Within DD-r2SCAN, C replacing O (CO) in ordered Hf0.5Zr0.5O2 (Pc) (on the O site with 2 Hf + 2 Zr neighbours at a mean 2.19 Å, and after taking an electron on the O site with 2 Hf + 2 Zr neighbours at a mean 2.19 Å, net spin 0 μB at charge +4 and 1 μB at charge +3, in a metastable form at charge +3) (remark: it has rearranged away from the named sites) is found to have a (+4/+3) defect level above the top of the valence band of 4.63 eV and a (+4/+3) defect level below the bottom of the conduction band of 1.70 eV. Within DFT-HSE06, Pb replacing C (PbC) in Si2CN4 (Aea2) (remark: spin-orbit coupling matters here, and is left out; a charge may not be stable; the carriers may be the host's own; the host's gap may be too narrow) is found to have a (-2/-3) defect level above the top of the valence band of 5.74 eV and a (-2/-3) defect level below the bottom of the conduction band of 0.04 eV.